[DFT (r2SCAN)] cubic Y2O3 (Ia-3), interstitial O, charge 0 (remark: such values missed their lab check): initial-state O 1s core-level binding energy shift relative to the pristine crystal for an atom 0.0 Å from the defect center = 2.44 eV, initial-state O 1s core-level binding energy shift relative to the pristine crystal for an atom 1.5 Å from the defect center = 2.42 eV, O 1s binding energy shift from the defect-free crystal in the initial-state approximation, for one atom 2.7 Å from the defect centre (lower value of 2 site types at this distance) = -0.17 eV, O 1s BE shift vs. defect-free bulk in the initial-state approximation (single atom 2.7 Å from the defect centre, higher-valued of 2 environments at this distance) = -0.07 eV, initial-state O 1s core-level binding energy shift relative to the pristine crystal for an atom 2.8 Å from the defect center = -0.02 eV, initial-state O 1s core-level binding energy shift relative to the pristine crystal for an atom 2.9 Å from the defect center = -0.10 eV
[ωB97X-D3(BJ)] gaseous InMe(NEtMe), name: (ethylmethylamido)(methyl)indium: In Hirshfeld charge = 0.39 e, total Hirshfeld charge of the methyl group = -0.16 e, Hirshfeld charge on the NEtMe ligand = -0.23 e, Hirshfeld spin population on the In atom = 0.69, spin population on the CH₃ ligand from Hirshfeld analysis = 0.20, NEtMe spin population (Hirshfeld) = 0.11
[r²SCAN+rVV10] GaMe3 adsorbed on Ru(0001), with a full layer of H in fcc hollows, coverage 0.99 per nm², intact (remark: not checked against measurements): E_ads (negative for stable adsorption) = -0.60 eV
[DFT (r2SCAN)] a-InGaZnO₄ with interstitial F, total charge -1, fluoride configuration, F bonded 2.21 Å from one In and 2.32 Å from another (remark: a learned potential made the glass): highest local vibrational mode frequency of the defect (harmonic, frozen host) = 362 cm^-1, Bader charge on that F atom = -0.81 e
[rev-vdW-DF2//r²SCAN+rVV10] hydroxyl-terminated monoclinic-phase ZrO₂(-111) carrying 4.5 bridging OH groups per nm², after 0.8 OH groups per nm² were each replaced by one F, reaction OH(surface) + 1/2 F2(g) → F(surface) + 1/2 O2(g) + 1/2 H2(g), 1.33 nm^2 surface supercell (remark: not checked against measurements): coverage-averaged reaction energy, 0 → this coverage = -0.84 eV
[r²SCAN on r²SCAN+rVV10 geometries] phosphorus-doped 2H-MoS₂ (P63/mmc) at a doping level of 7.7×10²⁰ atoms/cm³ (2.08% S-site substitution), layered bulk, neutral dopants in a periodic supercell, undoped r2SCAN+rVV10 lattice parameters, without SOC (remark: not checked against measurements): hole–dopant coupling strength (RMS matrix element × cell volume, Δk = 0.66 Å⁻¹, 0.62 eV from the VBM) = 100 eV Å³
[ωB97X-D3(BJ)] gaseous AlH(NiPr2)⁺, singlet, cation of: (diisopropylamido)hydridoaluminium: Al Hirshfeld charge = 0.73 e, partial charge (Hirshfeld) of the lone H on central Al = -0.07 e, Hirshfeld charge on the diisopropylamido ligand = 0.34 e
[DD-PBE0 on r²SCAN geometries] sodium interstitial in amorphous La₂Si₂O₇, ε_F = E_g/2, referenced to the VBM (remark: not checked against measurements; a learned potential made the glass): preferred charge state = 1 e
[DFT (r2SCAN)] GaN in the B4 (wurtzite) structure, (0001) film with ε_xx = ε_yy = +2% in the film plane, all dipoles reversed together via the layered hexagonal structure (remark: not checked against measurements): polarization reversal barrier = 486.4 meV per formula unit
[HSE06-D3(BJ)//r²SCAN+rVV10 with a CCSD(T) cluster correction] β-Si₃N₄(0001) (OH: 6.0 nm⁻², NH: 6.0 nm⁻²), etch step (*N)2(*NH)Si(OH) + HF(g) → (*N)2SiF(OH)···*NH2 (HF adding across the Si-N back bond (to *NH), with a neighbouring group of the surface as the proton's relay), supercell cross-section 1.50 nm² (remark: not checked against measurements; the surface is metastable, as it has a lower form): E_ads = E(surface + reactant) − E(surface) − E(reactant) = -0.39 eV, ΔE (separated reactants → product) = 0.52 eV
[rev-vdW-DF2//r²SCAN+rVV10] methylated amorphous SiO2 (a model of SiOCH), with 2.8 Si-CH3 and 1.4 OH per nm², carrying the product of O-H* + Ru(EtCp)2 → O-Ru(EtCp)* + EtCpH, reaction Ru(EtCp)* + H2 → RuH(EtCp)* + H* (with that H on an atom that held the fragment), simulation cell cross-section 1.45 nm² (remark: not checked against measurements; one patch of a glass that a learned potential made; the precursor's own reaction is doubtful; the slab may have a lower form): reaction barrier from the adsorbed state = 0.98 eV, apparent activation energy relative to the separated reactants = 0.55 eV, E(adsorbed products) − E(separated reactants) = 0.50 eV
[r²SCAN-D4//rev-vdW-DF2] sublimation 1/2 In2(NMe2)4(Me)2(s) → InC5H15N2(g), molecular crystal, P21/c, Z = 4 per primitive cell, hypothetical packing taken from the Ga analogue, ordered model of a disordered structure (remark: the same calculation in rev-vdW-DF2 missed its lab check on differences between like compounds; the real compound may be bridged, and far less volatile): magnitude of the static lattice energy (vibrations neglected) = 153.7 kJ/mol, approximate solid-to-gas enthalpy change at 298 K (static energy change − 2RT) = 148.7 kJ/mol
[rev-vdW-DF2//r²SCAN+rVV10] Cu (110) surface, no adsorbates, etch step CH3Cl(g) → CH3 (on 2 Cu) + Cl (on 2 Cu) (CH3Cl breaking its C-Cl bond), 1.08 nm^2 surface supercell (remark: not checked against measurements; a structure isn't fully relaxed): energy barrier from the adsorbed state = 0.71 eV, E_TS relative to the separated reactants = 0.29 eV, reverse reaction barrier = 2.00 eV, E_a,overall (largest rise from any state to a later one) = 0.71 eV
[HSE06 on r²SCAN geometries] In-Ga-Zn oxide (amorphous, 1:3:2 metal atomic ratio), Ga atom (bonded to 4 O; 2.99 Å from the defect) at interstitial H (charge +1; as a hydroxyl; nearest metals Zn at 2.5 Å, In at 2.7 Å, Zn at 2.8 Å, Ga at 3.0 Å and Zn at 3.0 Å) (remark: such values missed their lab check; a learned potential made the glass): quadrupole interaction constant C_Q of the ⁷¹Ga nucleus = 18.0 MHz
[r²SCAN+rVV10] amorphous Ta₂O₅ film surface with an areal OH density of 4.7/nm², reaction [C6H5N]H* + Ru(EtCp)2 → [C6H5N]Ru(EtCp)* + EtCpH (Ru(EtCp)2 = bis(ethylcyclopentadienyl)ruthenium) at a full inhibitor layer of aniline (bound by aniline + OH* → C6H6N* + H2O; 3.9 per nm²), less one molecule per cell,, simulation cell cross-section 1.27 nm² (remark: not checked against measurements; one patch of a glass that a learned potential made; the slab has a lower form): apparent activation energy relative to the separated reactants = 1.96 eV, E(adsorbed products) − E(separated reactants) = 1.13 eV, energy of the separated products relative to the separated reactants = 2.26 eV
[a collision-limit estimate on CCSD(T)//PBE0-D3(BJ)] gas-phase reaction CrO2(NEt2)2 → CrO2(NEt2) + NEt2 (remark: not checked against measurements): log10 of the upper limit to the high-pressure-limit rate constant (s⁻¹) at 200 °C = -7.1, log10 of the upper limit to the high-pressure-limit rate constant (s⁻¹) at 300 °C = -2.2, log10 of the upper limit to the high-pressure-limit rate constant (s⁻¹) at 400 °C = 1.2
[PBEsol + Boltzmann transport with a constant mean free path] Nb5Cu4Si4 (I4/m), r2SCAN structure (remark: the same calculation in r2SCAN missed its lab check): ordinary low-field Hall coefficient R_H for B ∥ a at 295 K (negative for electrons) = 0.949 ×10⁻¹⁰ m³/C, low-field ordinary Hall coefficient R_H at 295 K for B ∥ c = -8.10 ×10⁻¹⁰ m³/C, orientationally averaged weak-field ordinary Hall coefficient at 295 K = -2.07 ×10⁻¹⁰ m³/C
[DFT (r2SCAN)] Ru₂Si (Pnma), substrate-free layer, 0.99 nm thick, parallel to the (001) plane, 16-atomic-layer slab, both surfaces Si-terminated, unrelaxed spacing of 0.24 Å to the subsurface Ru layer, T = 300 K, transport along [010] (remark: not checked against measurements): ballistic conductance per unit width for a Fermi level shift of -0.2 eV = 9.97 G₀/nm, ballistic conductance per unit width for a Fermi level shift of -0.1 eV = 9.92 G₀/nm, ballistic conductance per unit width for a Fermi level shift of +0.1 eV = 8.21 G₀/nm, ballistic conductance per unit width for a Fermi level shift of +0.2 eV = 8.91 G₀/nm
[B2GP-PLYP-D3(BJ)//ωB97X-D3(BJ)] the gas-phase dissociative electron attachment e⁻ + ZrMeF2 → ZrMeF + F⁻ (remark: not checked against measurements; a ground state's spin is unsure): thermochemical threshold E_th(0 K) = 3.63 eV
[r²SCAN+rVV10] vacancy-compensated Ba-doped Pca2₁ Hf₀.₅Zr₀.₅O₂, Ba on 6.25% of cation sites and vacancies on 3.12% of O sites, cell and ions relaxed to zero stress, single Hf₁₅Zr₁₅Ba₂O₆₂ SQS cell, single-domain state, 1 along the long axis, 3 along P measured from the fluorite phase: clamped-ion piezoelectric coefficient e33 = 0.55 C/m², internal-relaxation part of the piezoelectric stress coefficient e33 = -2.12 C/m², clamped-ion elastic constant C33 = 406 GPa
[r²SCAN+rVV10] hydroxyl-covered monoclinic HfO₂(-111) with OH densities of 2.3 nm⁻² (terminal) and 2.3 nm⁻² (bridging), surface Hf atom (bonded to 6 O, and to Cl of the adsorbate; 1.8 Å below the adsorbate-free surface's top heavy atom; one of 2 alike) beside intact adsorbed Si(nPr)Cl3, adsorbed at an areal density of 0.76/nm² (remark: at best metastable, as a reacted form is lower): shortest Hf–O bond length = 2.04 angstrom, largest bonded Hf–O distance = 2.26 angstrom, Hf–Cl bond length to the adsorbate = 2.68 angstrom
[HSE06 on r²SCAN+rVV10 geometries] zinc blende AlN with Be on 8.33% of the cation sites and O on 8.33% of the anion sites, stress-free, one quasi-random Al44Be4N44O4 cell (remark: this method missed its lab check): calculated band-gap energy (counting any defect levels) = 4.4 eV
[LAK on r²SCAN geometries] GaAs (space group F-43m) doped with Cd to 1.4×10²¹ cm⁻³ (6.25% substitution of Ga), periodic dopants in the neutral charge state, lattice vectors of the r2SCAN-relaxed undoped host, spin-orbit effects omitted (remark: not checked against measurements): number of free holes contributed by each dopant atom = 1
[r²SCAN+rVV10] BH₃ on Ir(111) precovered with 0.25 ML O in fcc sites, (2×2) cell, coverage 0.98 per nm², reacted: split into B (on Ir and O), 2 × H (on Ir) and OH (with O from the surface, unbound), 3 B-H bonds opened (remark: not checked against measurements; counts from the monomer, though the vapour can be largely dimers; other products may be lower): energy of reactive adsorption from the gas phase, negative for exothermic adsorption = -4.79 eV
[ωB97M-V/SMD//B3LYP-D4] ring opening of Si(OH)₂O(SiH₂O), a cluster model of strained SiO₂, by OH⁻ in aqueous solution at the Si–O bond of Si(OH)₂-O, explicit solvation by 3 further H2O, 1 mol dm⁻³ etchant, by an associative mechanism (remark: this method missed its lab check): gas-phase electronic contribution to the activation free energy at 25 °C = 59.0 kJ/mol, continuum solvation contribution to the Gibbs energy of activation at 25 °C = -17.1 kJ/mol, zero-point component ΔE_ZPE of the Gibbs activation energy at 25 °C = -8.3 kJ/mol, thermal enthalpy contribution to ΔG‡ at 25 °C = -4.0 kJ/mol, entropic barrier −TΔS‡ at 25 °C = 11.2 kJ/mol
[scalar-relativistic ωB97M-V] neutral Ru atom interacting with a neutral Xe atom in vacuum, collision: head-on, energy: CM frame, electronic state: lowest found (remark: not checked against measurements): r_min(E = 1 eV) = 2.251 angstrom, r_min(E = 3 eV) = 2.047 angstrom, r_min(E = 10 eV) = 1.789 angstrom, r_min(E = 30 eV) = 1.530 angstrom, r_min(E = 100 eV) = 1.240 angstrom, r_min(E = 300 eV) = 0.979 angstrom
[r²SCAN with HSE06 band edges] sinoite (Si₂ON₂), copper interstitial (Cuᵢ) (remark: a lower state may be missing; less sure for a partly filled d or f shell; the carriers may be the host's own; the host's gap may be too narrow): (+/-) CTL above the VBM = 4.68 eV, (+/-) CTL below the CBM = 1.94 eV
[r²SCAN+rVV10] one Cs atom on free-standing monolayer 1H-WS2 with two neighbouring empty S columns, where it lands (remark: this method missed its lab check): perpendicular distance from the mid-plane of the sheet = 3.72 angstrom
[DFT (r2SCAN)] Si-terminated C54 TiSi2(010) under a thin melt-quenched Al2O3 layer, layer of 49 atoms per nm², mean of 2 samples, cut with its top layer 0.72 Å above the next (Ti) layer, 163 Å² surface cell, with a the shortest axis and c the longest (remark: a learned potential made the layer; the bare face reconstructs in this cell): mean Si-Al bond length between added atoms and substrate = 2.65 angstrom, mean Si-O bond length between added atoms and substrate = 1.73 angstrom, mean Ti-Al bond length between added atoms and substrate = 2.92 angstrom, mean Ti-O bond length between added atoms and substrate = 2.04 angstrom
[r²SCAN ΔSCF on r²SCAN+rVV10 geometries] gaseous tetraisopropoxohafnium (Hf(OiPr)4), O atom (bonded to C and Hf; one of 4 alike), isolated molecule (remark: its lab check passed, but lacked some of these elements): O 1s BE (vs. E_vac, one-point calibration to experiment) = 536.40 eV, O 1s binding energy shift relative to O bonded to 2 H in gas-phase H₂O = -3.50 eV, ΔBE_initial(O 1s) vs. O bonded to 2 H in H₂O(g) = -0.90 eV, screening contribution to the O 1s binding energy shift with respect to O bound to 2 H atoms in gaseous H₂O = -2.60 eV
[optB88-vdW//r²SCAN+rVV10] amorphous TiO2 with 4.1 OH per nm², full inhibitor layer of butylphosphonic acid (bound by BuPO3H2 + OH* → PC4H10O3* + H2O), 1.46 nm² cell, 3.4 molecules per nm² (remark: r2SCAN+rVV10 missed its lab check on layers' densities and losses; one patch of a glass that a learned potential made): mean energy of reaction per molecule = -1.40 eV, ΔE for re-adding the most weakly bound molecule to the layer = -1.23 eV
[r²SCAN+rVV10] Si₃₂P₄O₇₄ supercell representing PSG with Si/P = 8, reaction P-O + NH3 → P-NH2 + H-O of one molecule with one P-O bond, for one 1.57 Å bond taken as typical, with O (linking 1 P and 1 Si at 134°) displaced from the attacked P (4-fold coordinated by O) (remark: this method missed its lab check on reaction energies; the glass is a bond-switching model; other bonds change too): free energy change of the reaction at 25 °C with every gaseous species at 1 bar = 0.76 eV, free energy change of the reaction at 400 °C with every gaseous species at 1 bar = 1.38 eV, free energy change of the reaction at 900 °C with every gaseous species at 1 bar = 2.16 eV